Computed values

RPBE//r2SCAN+rVV10 gives the reaction SiH2Cl2(g) → SiHCl2* + H* (dissociative adsorption) at the two atoms of one dimer (bare Ge and bare Ge) on clean Si0.5Ge0.5(001)-(2×1) surface, pseudomorphically strained to Si (−2.0% strain) (2.36 nm² cell) (remark: r2SCAN+rVV10 missed its lab check on barriers; one random arrangement of the alloy) an activation barrier (from the adsorbed state) of 0.72 eV, a transition-state energy (relative to the separated reactants) of 0.86 eV, a reverse barrier of 1.62 eV and an overall barrier (largest rise from any state to a later one) of 0.86 eV.
r2SCAN+rVV10 predicts that the etch step (*O)3Si(NH2) + HF(g) + H2O(g) → (*O)2SiF(NH2) + *OH + H2O(g) (HF breaking the Si-O back bond, with H2O as the proton's relay) on α-cristobalite SiO2(101) with 4.9 single silanols per nm² (1.63 nm² cell) (remark: this method missed its lab check on barriers) has an activation barrier (from the adsorbed state) of 1.05 eV, a transition-state energy (relative to the separated reactants) of -0.31 eV and a reverse barrier (from the adsorbed products) of 0.05 eV.